r2SCAN+rVV10 predicts that tetragonal scheelite BiVO₄(112) surface has an E_surf of 0.71 J/m2.
r2SCAN+rVV10 gives Na₄TeO₅(001) surface (P-1) an E_surf of 0.88 J/m2.
r2SCAN+rVV10 gives Ni₈In₃GaTaTe₈(10-10) surface (P6₃/mmc) (non-spin-polarized) an E_surf of 0.79 J/m2.
r2SCAN+U gives NiHf(BO₃)₂(10-17) surface (R-3) an E_surf of 1.11 J/m2.
r²SCAN gives Pt₃AgSn₄(01-12) surface (P-3m1) an E_surf of 0.91 J/m2.
r²SCAN predicts that BaTiO₃(001) surface (C222₁) has an E_surf of 0.90 J/m2.
r²SCAN predicts that the (1-10) surface of Na₂Sr₁₀Zn₁₂O₂₂(O₂) (P1) (remark: may be polar) has an E_surf of 0.93 J/m2.
r2SCAN+U+rVV10 predicts that the (101) surface of TiSnF8 (P21) has an E_surf of 0.21 J/m2.
r²SCAN predicts that CsCl-type AuZn(110) surface has an E_surf of 0.90 J/m2.
r²SCAN predicts that Na₂Mo₃Se₄(11-1) surface (P-1) has an E_surf of 0.41 J/m2.
r²SCAN gives the (301) surface of AgPN2 (I-42d) (remark: may be polar) an E_surf of 1.71 J/m2.
r2SCAN+rVV10 predicts that Sr₄LaAsSe₄(110) surface (I4/mmm) has an E_surf of 0.56 J/m2.
r²SCAN gives the (101) surface of Ta10Ni2Rh3 (Pnnm) (no spin) an E_surf of 2.71 J/m2.
r²SCAN predicts that YTaN₂(112) surface (Pnma) has an E_surf of 1.69 J/m2.
r²SCAN predicts that HfTa₂Fe₂CuInSb₂(031) surface (Imm2) (non-spin-polarized) (remark: may be polar) has an E_surf of 1.91 J/m2.
r2SCAN+D4 gives GeSbI(0001) surface (R-3m) an E_surf of 0.11 J/m2.
r2SCAN+rVV10 predicts that Ba₂Pt(0001) surface (P-3m1) has an E_surf of 0.27 J/m2.
r²SCAN predicts that Pd₄SnSb₃(011) surface (Imm2) has an E_surf of 0.89 J/m2.
r²SCAN gives Cu₆HfWTe₄Se₄(111) surface (F-43m) an E_surf of 0.47 J/m2.
r2SCAN+rVV10 predicts that YAuTe₂(010) surface (Cm) has an E_surf of 0.70 J/m2.
r²SCAN gives Cu₂HgSnSeS₃(100) surface (Cm) an E_surf of 0.42 J/m2.
r²SCAN predicts that VW(151) surface (Cmmm) has an E_surf of 3.39 J/m2.
r²SCAN predicts that the (111) surface of TaOsB (Pnma) has an E_surf of 2.57 J/m2.
r²SCAN predicts that HfTi₃Ru₄(100) surface (Im-3m) has an E_surf of 2.83 J/m2.